{"formula": "(10-12)-oriented As4 Hf5 surface", "sg": "P6_3/mcm, #193", "xc": "r2SCAN", "surface energy σ [J/m^2]": 1.15}
{"formula": "Y4Pd3", "sg": "I-43d", "case": "(111) surface", "xc": "r2SCAN", "surface energy σ [J/m^2]": 1.17}
{"formula": "GaGeSe", "sg": "R-3m", "case": "(0001) surface", "xc": "r²SCAN+rVV10", "surface energy σ [J/m^2]": 0.13}
{"formula": "(012)-oriented Cu1 K2 Se4 V1 surface", "sg": "Fddd, #70", "xc": "r²SCAN+rVV10", "surface energy σ [J/m^2]": 0.29}
{"formula": "TbIr2P", "sg": "Pnma", "case": "(101) surface", "xc": "r2SCAN", "surface energy σ [J/m^2]": 1.48}
{"formula": "(201)-oriented Ge2 Ir1 surface", "sg": "Cmce, #64", "xc": "r2SCAN", "surface energy σ [J/m^2]": 1.22}
{"formula": "(010)-oriented Al2 As2 Mg1 Te2 Zn1 surface", "sg": "Pmc2_1, #26", "xc": "r2SCAN", "surface energy σ [J/m^2]": 0.27}
{"formula": "(10-10)-oriented Al6 Be2 Ru3 Sc1 surface", "sg": "P6/mmm, #191", "xc": "r2SCAN", "surface energy σ [J/m^2]": 2.03}